| formula | system | theory | remark | result |
|---|---|---|---|---|
| clean cubic TaN(100) in a distorted geometry | surface Ta atom (bonded to 5 N, and to C of the adsorbate; 0.5 Å below the adsorbate-free surface's top heavy atom; one of 2 alike) beside intact adsorbed Ru(EtCp)2, adsorbate coverage of 0.65 per nm² | r2SCAN ΔSCF on r2SCAN+rVV10 geometries | its lab check passed, but had no case like this; the thin slab distorts; the surface is metastable, as it has a lower form; a lower magnetic state wasn't used; partly dissociated, with a bond stretched by over 18%; the slab is probably too thin, so it may be 0.4 eV off; a bond of the surface opens | Ta 4f7/2 CLS relative to the substrate component -0.08 eV; initial-state Ta 4f7/2 chemical shift referenced to the substrate signal -0.14 eV; Ta 4f7/2 final-state shift vs. the substrate line 0.06 eV |
| bare monoclinic HfO2(-111) | Ta atom (in F4Ta; bonded to 4 F, and to 3 O of the surface) of reacted TaF5 (split into F4Ta (on Hf and O) and F (on Hf)), coverage 0.76 per nm² | HSE06 ΔSCF on r2SCAN+rVV10 geometries | not checked against measurements; other products may be lower; less sure for a transition metal in a compound | Ta 4f7/2 binding energy shift relative to Ta bonded to 5 F in gas-phase TaF5 -3.52 eV |
| (101) surface of α-cristobalite SiO2 with a single-silanol density of 4.9 nm⁻² | Ta atom (in C6H20N4Ta; bonded to 4 N, and to O of the surface) of the adsorbed product of the step O-Ta(NMe2)4* + NH3 → O-Ta(NH2)(NMe2)3* + HNMe2 (earlier: Ta(NMe2)5 binds at O-H and loses NMe2 as HNMe2), adsorbate coverage of 0.61 per nm² | PBEsol ΔSCF on r2SCAN+rVV10 geometries | not checked against measurements; the product may have lower forms; less sure for a transition metal in a compound | Ta 4f7/2 XPS shift relative to Ta bonded to 5 N in pentakis(dimethylamido)tantalum vapor 1.26 eV |
| amorphous Al2O3 with 7.2 OH per nm² | Ta atom (bonded to 4 N, and to O of the surface) of intact adsorbed Ta(NtBu)(NEt2)3, coverage 0.45 per nm² | HSE06 ΔSCF on r2SCAN+rVV10 geometries | not checked against measurements; one small patch, and a learned potential made the glass; the surface is metastable, as it has a lower form; at best metastable, as a reacted form is lower; less sure for a transition metal in a compound | core-level Ta 4f7/2 binding-energy shift (relative to Ta bonded to 4 N in gaseous Ta(NtBu)(NEt2)3) -0.03 eV |
| pristine Mo(110) | Ta atom (bonded to 5 F, and to Mo of the surface) of intact adsorbed TaF5, adsorbate coverage of 0.89 per nm² | RPBE ΔSCF on r2SCAN+rVV10 geometries | not checked against measurements; partly dissociated, with a bond stretched by over 18%; less sure for a transition metal in a compound | XPS chemical shift of Ta 4f7/2 vs. Ta bonded to 5 F in TaF5(g) (adsorbate-free surface work function added) -6.24 eV |
| InGaZnO4 (amorphous, 6.9 surface OH per nm²) | Ta atom (in C8H20N2OTa; bonded to 2 N and O, and to 3 O of the surface) of the adsorbed product of the step O-Ta(NtBu)(NEt2)2* + H2O → O-Ta(NtBu)(NEt2)(OH)* + HNEt2 (earlier: Ta(NtBu)(NEt2)3 binds at O-H and loses NEt2 as HNEt2), adsorbate coverage of 0.86 per nm² | PBEsol ΔSCF on r2SCAN+rVV10 geometries | not checked against measurements; one small patch, and a learned potential made the glass; the surface is metastable, as it has a lower form; the product may have lower forms; less sure for a transition metal in a compound | core-level Ta 4f7/2 binding-energy shift (relative to Ta bonded to 4 N in gaseous Ta(NtBu)(NEt2)3) 0.05 eV |
| wurtzite ZnO(10-10) fluorinated to 11.9 F/nm² | Ta atom (in Cl4Ta; bonded to 4 Cl, and to O and F of the surface) of reacted TaCl5 (split into Cl4Ta (on F, O and Zn) and Cl (on Zn)), adsorbate coverage of 0.75 per nm² | HSE06 ΔSCF on r2SCAN+rVV10 geometries | not checked against measurements; the surface is metastable, as it has a lower form; other products may be lower; less sure, as electrons probably drifted into a level that the hole pulls down; functionals disagree widely; less sure for a transition metal in a compound | Ta 4f7/2 binding energy shift relative to Ta bonded to 5 Cl in gas-phase TaCl5 0.32 eV |
| Ta2O5 (amorphous, 4.7 surface OH per nm²) | surface Ta atom (bonded to 5 O, and to N of the adsorbate; 3.8 Å below the adsorbate-free surface's top heavy atom) beside intact adsorbed aniline, adsorbate coverage of 0.79 per nm² | PBEsol ΔSCF on r2SCAN+rVV10 geometries | its lab check passed, but had no case like this; one small patch, and a learned potential made the glass; the surface is metastable, as it has a lower form; less sure for a transition metal in a compound | Ta 4f7/2 CLS relative to the substrate component -0.29 eV |
| β-Si3N4 (0001) with surface densities of 6.0 nm⁻² for NH2 and 6.0 nm⁻² for NH | Ta atom (in a molecule with no bond to the surface; bonded to 4 N) of intact adsorbed Ta(NtBu)(NEt2)3, adsorbate coverage of 0.67 per nm² | r2SCAN ΔSCF on r2SCAN+rVV10 geometries | not checked against measurements; less sure for a transition metal in a compound | core-level Ta 4f7/2 binding-energy shift (relative to Ta bonded to 4 N in gaseous Ta(NtBu)(NEt2)3) -0.57 eV; initial-state part of the Ta 4f7/2 shift (relative to Ta bonded to 4 N in gaseous Ta(NtBu)(NEt2)3) 0.10 eV; final-state (screening) part of the Ta 4f7/2 shift (relative to Ta bonded to 4 N in gaseous Ta(NtBu)(NEt2)3) -0.67 eV |
| (2×1)-reconstructed Si(100) surface with each dimer atom capped by one F | Ta atom (in C8H24N4Ta; bonded to 4 N, and to F of the surface) of reacted Ta(NMe2)5 (split into C8H24FN4Ta (with F from the slab, with no bond to the surface) and C2H6N (on Si)), adsorbate coverage of 0.85 per nm² | r2SCAN ΔSCF on r2SCAN+rVV10 geometries | not checked against measurements; other products may be lower; less sure for a transition metal in a compound | Ta 4f7/2 XPS shift relative to Ta bonded to 5 N in pentakis(dimethylamido)tantalum vapor 0.95 eV; initial-state part of the Ta 4f7/2 shift (relative to Ta bonded to 5 N in gaseous Ta(NMe2)5) 1.76 eV; final-state (screening) part of the Ta 4f7/2 shift (relative to Ta bonded to 5 N in gaseous Ta(NMe2)5) -0.81 eV |